{"compound": "wet chemical oxidation of the Si-Ge bond in SiGe (cluster model SiH₂(GeH₃)-GeH₃) by HO₂⁻ in water", "system": "with 4 extra water molecules treated explicitly, 1 mol L⁻¹ etchant, oxidation via a multistep mechanism", "method": "PBE0-D3(BJ)/SMD//B3LYP-D4", "remark": "this method missed its lab check; ωB97M-V's barriers for Ge and SiGe are far above those from measured etch rates", "ΔG‡(25 °C, largest rise from reactants or any earlier minimum) [kJ/mol]": 43.6, "log10 of the Eyring rate constant per bond (s⁻¹) at 25 °C and 1 M etchant": 5.2}
{"compound": "tetragonal (P42/nmc) HfO₂ co-doped with 6.25 at.% Si and 6.25 at.% Ti (cation basis)", "system": "no applied stress, one SQS realization with cell contents Hf₂₈Si₂Ti₂O₆₄", "method": "r²SCAN+rVV10", "remark": "not checked against measurements; the tetragonal cell is distorted, and is tetragonal only on average", "shortest edge length of the pseudo-cubic unit cell [Å]": 5.004, "intermediate pseudocubic lattice constant [Å]": 5.016, "maximum pseudocubic lattice parameter [Å]": 5.226}
{"compound": "a parallel bilayer of CdI2-type ZnBr2 midway between AbC AbC and AbC BcA stacking", "system": "sites lettered from the bottom, anions in capitals", "method": "r²SCAN+rVV10", "remark": "not checked against measurements", "E_rel (reference: AbC AbC stacking) [meV per unit cell]": 11.15, "vdW gap d_vdW (atomic plane to atomic plane) [Å]": 3.392}
{"compound": "dissociation of adsorbed CO₂ into adsorbed CO and adsorbed O on the Si-terminated (110) surface of Mo₃Si precovered with 3.0 CO per nm²", "system": "in-plane cell area 1.35 nm²", "method": "r²SCAN+rVV10//rev-vdW-DF2", "remark": "the same calculation in rev-vdW-DF2 missed its lab check on clean surfaces' barriers", "transition-state energy relative to the adsorbed reactant [eV]": 0.57, "activation energy of the reverse reaction from the separately adsorbed products [eV]": 1.62, "transition-state destabilisation relative to the clean surface, both energies referenced to the gas (positive = less stable) [eV]": 0.00}
{"compound": "Cd-doped 4H-SiC (P6₃mc, 3.0×10²¹ cm⁻³, 6.25% of C sites substituted)", "system": "neutral dopant in a periodic supercell, hexagonal site with 4 Si neighbors, undoped r2SCAN lattice parameters, 3m site symmetry, without SOC", "method": "HSE06 on r²SCAN geometries", "remark": "not checked against measurements; the structure may be peculiar to so small a cell; another form is close in energy, and other methods may prefer it", "theoretical lowest in-gap IB mean energy, E − E_VBM [eV]": 0.91, "theoretical bottom of the lowest impurity band in the gap, above the valence band edge [eV]": 0.40, "theoretical upper edge of the lowest in-gap impurity band above the VBM [eV]": 1.16, "fractional occupation of the lowest impurity band within the gap [%]": 100, "share on Cd of the lowest impurity band in the gap [%]": 19, "share on Cd's neighbours of the lowest impurity band in the gap [%]": 32}
{"compound": "gaseous GeMeF", "system": "name: fluoro(methyl)germanium", "method": "G0W0@ωB97X-D3(BJ)//ωB97X-D3(BJ)", "binding energy of occupied level 1, counted from the highest, with levels of like energy grouped [eV]": 9.4, "binding energy of occupied level 2, counted from the highest, with levels of like energy grouped [eV]": 13.3, "binding energy of occupied level 3, counted from the highest, with levels of like energy grouped [eV]": 14.1, "binding energy of occupied level 4, counted from the highest, with levels of like energy grouped [eV]": 14.7, "binding energy of occupied level 5, counted from the highest, with levels of like energy grouped [eV]": 17.4}
{"compound": "clean iridium (111) surface", "system": "ordered monolayer of the phosphonic acid C18H39O3P (R-PO(OH)2 → RPO3* + H2, R = octadecyl), Γ = 5.24 molecules nm⁻², 1/cell", "method": "BEEF-vdW on rev-vdW-DF2 geometries", "remark": "this kind of calculation missed its lab check; such changes were mostly too negative", "ΔWF upon coating [eV]": -1.82}
{"compound": "the gas-phase ligand exchange SiHCl3 + SiH4 → SiH2Cl2 + SiH3Cl", "method": "r²SCAN-D4//ωB97X-D3(BJ)", "remark": "not checked against measurements", "reaction enthalpy ΔHr (298 K) [kJ/mol]": 9.3}
{"compound": "GaN", "system": "Al-Be pair (Al(Ga)–Be(Ga)), charge 0, Cs symmetry, local vibrational mode: the highest of 8", "method": "HSE06 at r²SCAN's lattice", "remark": "may lie within the host's longitudinal optical band", "harm. freq. [cm-1]": 786}
{"compound": "wurtzite AlN(0001) slab between two RhAl(110) contacts held at equal potential", "system": "8 cation planes thick, CsCl-type RhAl strained to fit the film, abrupt single-domain model, polarized from bottom to top, with one N moved from the film's outermost layer into the electrode at the bottom interface, one per 83 Å², neutral cell, planes counted from the interface that the polarization points away from", "method": "r²SCAN+rVV10", "remark": "not checked against measurements; the electrode is strained by up to 6.4%; an electrode reconstructed", "DOS(EF) of cation plane 7 [per eV per cation]": 0.0051, "DOS(EF) of cation plane 8 [per eV per cation]": 0.016}
{"compound": "SiO2 on Si(110)", "system": "O atom (bonded to 1 Si at 1.61 Å and 1 As at 1.77 Å with an angle of 150°; bonded to the added As; 1.9 Å into the amorphous SiO2 from the interface) at a Si dangling bond (backed by two O and one Si) with As in place of the Si (charge 0; 1.5 Å into the amorphous SiO2 from the interface) in a stack", "method": "r²SCAN ΔSCF on HSE06 geometries", "remark": "atoms' shifts narrowly missed their lab check; one small model of the interface", "EB − ⟨EB⟩ for O 1s (average taken inside the amorphous SiO₂ without the defect) [eV]": -1.28}
{"compound": "gaseous P(OH)3", "system": "name: trihydroxyphosphine", "method": "binary-encounter-Bethe (BEB) theory on G0W0 levels//ωB97X-D3(BJ)", "remark": "not checked against measurements", "total electron-impact ionization cross section at 10 eV [Å²]": 0.00257, "total electron-impact ionization cross section at 12 eV [Å²]": 0.243, "total electron-impact ionization cross section at 15 eV [Å²]": 0.926, "total electron-impact ionization cross section at 20 eV [Å²]": 2.62, "total electron-impact ionization cross section at 30 eV [Å²]": 5.40, "total electron-impact ionization cross section at 50 eV [Å²]": 8.04}